[PET-MAD-S 1.6 (machine-learned potential)] hexagonal AgSrSb in P-6m2: bulk modulus B = 43 GPa
[DFT-PBEsol] tetragonal Sn4AgAu15 in P4/mmm: near-Fermi-level density of states (DOS, window half-width ≈ 0.4 eV) = 0.357 states/eV per atom, GH = 5.09 GPa, aggregate Young's modulus Y (VRH) = 15.08 GPa, elastic tensor component C11 = 146.5 GPa, elastic tensor component C12 = 122.4 GPa, elastic tensor component C13 = 128.6 GPa